DFT results

clean (110) surface of molybdenum, surface Mo atom (bonded to 10 Mo, and to Cl and Hf of the adsorbate; 0.1 Å above the adsorbate-free surface's top heavy atom; one of 4 alike) beside intact adsorbed HfCl4, 0.89 nm⁻² coverage | PBEsol ΔSCF on r2SCAN+rVV10 geometries (remark: its lab check passed, but had no case like this) | Mo 3d5/2 BE (vs. EF, one-point calibration to experiment): 227.76 eV | Mo 3d5/2 chemical shift referenced to the substrate's own Mo 3d5/2 line: -0.13 eV